According to r²SCAN, Sn4Ag3ScSr2 (space group #115) has a magnitude of the Sc quadrupole coupling constant of 5.88 MHz and a highest nuclear quadrupole resonance frequency of scandium of 1.26 MHz.

At the r2SCAN shifted to the HSE06 gap level, Li2MoSiN4 (space group I-4) shows a direct-transition absorption onset at α = 1 × 10⁴ cm⁻¹ of 3.55 eV, a computed absorption onset relative to the band gap of 0.42 eV, a direct-transition absorption onset at α = 10 × 10⁴ cm⁻¹ of 4.10 eV, a linear absorption coefficient (direct transitions, 589 nm) of 0.00 per μm and a maximum theoretical PV efficiency for a 0.5-micrometer-thick absorber (direct absorption only) of 1.2 %.

According to r²SCAN, bcc Sn (space group Im-3m) has a D(E_F) of 0.55 per eV per atom.

At the r²SCAN level, Au2YSb (space group #139) shows a real permittivity ε′ at 633 nm of -7.6 and an ε_2 at 633 nm of 23.

At the r²SCAN level, FeMnCr (space group #107) shows an imaginary part of the interband dielectric function at 3 eV of 21 and an imaginary part of the interband dielectric function at 5 eV of 9.8.

At the r²SCAN level, Y2Ni3Ge (space group R-3m) shows a principal component of the electric field gradient at the germanium site of 4.06 ×10²¹ V/m², a η_Q(Ge) of 0.00, a magnitude of the Ge quadrupole coupling constant of 19.2 MHz and a highest nuclear quadrupole resonance frequency of germanium of 3.21 MHz.

At the r²SCAN level, Ti3CSbN (space group #164) shows a d_NN(Ti–N) of 2.08 Å, a d_NN(Ti–C) of 2.10 Å and a d_NN(Ti–Sb) of 2.87 Å.

According to r²SCAN, Sn2Mg2Ba (space group #139) has a reflectivity at 450 nm of 49 %, a reflectivity at 550 nm of 53 %, a reflectivity at 633 nm of 52 % and a reflectivity at 650 nm of 51 %.

According to r2SCAN+rVV10, VP5O15 (space group #11) has a mean Bader charge on vanadium atoms of 2.33 e, a mean Bader charge on phosphorus atoms of 3.87 e and a mean Bader charge on oxygen atoms of -1.45 e.

At the r²SCAN level, Sr4AlRuO8 (space group Cmmm) shows an energy separation to the next valence band of the same spin of 0.00 eV.

According to r²SCAN, Ti6PtSe2 (space group P-62m) has a resistivity–mean free path product along the worst axis of 54.7 ×10⁻¹⁶ Ω m².

According to r²SCAN, ZrRhPd2 (space group P4/mmm) has an imaginary part of the interband dielectric function at 3 eV of 26 and an imaginary part of the interband dielectric function at 5 eV of 9.5.

According to r²SCAN, Pt3Ni2Y (space group #191) has a principal component of the electric field gradient at the yttrium site of 5.55 ×10²¹ V/m², a η_Q(Y) of 0.00, a principal component of the electric field gradient at the nickel site of 1.35 ×10²¹ V/m², a η_Q(Ni) of 0.00, a magnitude of the Ni quadrupole coupling constant of 5.29 MHz and a highest nuclear quadrupole resonance frequency of nickel of 2.65 MHz.

At the r2SCAN+U level, LiCd2MoF8 (space group Cmmm) shows a 4d orbital population per Cd atom (occupied states) of 9.9, a VBM-referenced center of mass of the occupied Cd 4d partial DOS of -6.83 eV, a 4d orbital population per Mo atom (occupied states) of 3.8, a VBM-referenced center of mass of the occupied Mo 4d partial DOS of -2.31 eV, a 2p orbital population per F atom (occupied states) of 5.7 and a VBM-referenced center of mass of the occupied F 2p partial DOS of -4.05 eV.

According to r2SCAN+rVV10, K2Sc2ZrTe6 (space group C2/m) has a volume per atom of 34.0 A^3/atom.

At the r²SCAN level, PdRh2La2 (space group #71) shows an average Bader volume of La of 21.2 Å^3, an average Bader volume of Rh of 21.7 Å^3 and an average Bader volume of Pd of 22.3 Å^3.

According to r2SCAN+rVV10, Ti2SbSe6 (space group #12) has an unscreened free-carrier plasma energy ħω_p of 1.86 eV, a lowest principal unscreened plasma frequency of 0.57 eV, a lowest plasmon excitation energy of 7.53 eV, a solar-weighted absorptance of an optically thick sample of 63 %, a luminous transmittance T_lum for a 10 nm thin film of 53 % and a width of the hyperbolic region of 0.00 eV.

According to r2SCAN+rVV10, NiB12H12 (space group #15) has a magnetic moment on the nickel atom of 1.47 Bohr magnetons.

At the r2SCAN+rVV10 level, C34H28Cl4Cu2N2O8 (space group #2) shows a Pugh ratio (K/G) of 2.08, a longitudinal speed of sound of 3.45 km/s, a sound velocity v_T (shear mode) of 1.86 km/s, an average sound speed v_avg of 2.08 km/s, a T_D of 281 K and a κ_min of 0.82 W/(m·K).

At the r2SCAN+rVV10 level, AuYLa2Te5 (space group #36) shows a volume per atom of 30.8 A^3/atom.

At the r²SCAN level, 5H-CaAlSi (space group P-6m2) shows a plasma frequency ω_p of 3.27 eV, an RMS Fermi velocity of 5.01 ×10⁵ m/s, a ρλ of 24.4 ×10⁻¹⁶ Ω m², an ω_p,min of 1.99 eV, an ω_p,max of 3.76 eV and a best-axis ρλ of 19.3 ×10⁻¹⁶ Ω m².

At the r2SCAN+U+rVV10 level, MoKBr6 (space group #15) shows an average Bader volume of K of 20.2 Å^3, an average Bader volume of Mo of 13.2 Å^3 and an average Bader volume of Br of 35.3 Å^3.

At the r2SCAN+rVV10 level, C14H10CdN2O5 (space group #13) shows a ΔE_f of -0.31 eV/atom.

According to r²SCAN, Ag2MgHgCl6 (space group R3) has a formation energy relative to the convex hull of 41 meV per atom, a cohesive energy E_c of 2.67 eV/atom, a theoretical density of 4.67 g cm⁻³ and a ΔE_f with SOC of -1.099 eV/atom.

At the r²SCAN level, Li2Cs2GeO4 (space group #2) shows an electron mass 24° off the [11−1] direction of 0.40 m_e, an electron mass 12° off the [011] direction of 0.43 m_e and an electron mass 4° off the [1−10] direction of 0.50 m_e.

According to r²SCAN, LiB13C2 (space group Imma) has a C44 of 10.4 GPa, a C55 of 229 GPa and a C66 of 36.6 GPa.

According to r²SCAN, PdAgF6 (space group #9) has a Pugh ratio (K/G) of 2.69, a longitudinal speed of sound of 3.54 km/s, a sound velocity v_T (shear mode) of 1.77 km/s, an average sound speed v_avg of 1.98 km/s, a T_D of 250 K and a κ_min of 0.71 W/(m·K).

According to r2SCAN+rVV10, Ca2CuZn2Sb3 (space group P63/mmc) has a volume per atom of 24.3 A^3/atom.

According to r²SCAN, IrCoTa (space group #12) has a 5d orbital population per Ta atom (occupied states) of 4.0, a Ta 5d-band center vs. E_F (occupied states) of -3.37 eV, a 3d orbital population per Co atom (occupied states) of 7.7, a Co 3d-band center vs. E_F (occupied states) of -2.34 eV, a 5d orbital population per Ir atom (occupied states) of 7.9 and an Ir 5d-band center vs. E_F (occupied states) of -3.69 eV.

At the GW (G0W0@r2SCAN) level, In3AlSb4 (space group P-43m) shows a computed bandgap of 0.81 eV.

At the r²SCAN level, Mo2WTa (space group #44) shows a real permittivity ε′ at 633 nm of -0.47 and an ε_2 at 633 nm of 25.

According to r²SCAN, Al2GaPd2 (space group #164) has a reflectance dip wavelength of 400 nm and a reflectance at the dip of 39 %.